1. adsorbate-free Pd(111), surface Pd atom (bonded to H and 9 Pd; level with the adsorbate-free surface's top heavy atom; one of 3 alike) beside the adsorbed product of the step H2O → OH* + H* (H2O dissociates at a bond to H), adsorption density 0.95 nm⁻²: r²SCAN on r²SCAN+rVV10 geometries (remark: the product may have lower forms) Pd Bader charge (ground state) 0.01 e, Bader charge on Pd in the core-hole state, including the charge of the hole 0.19 e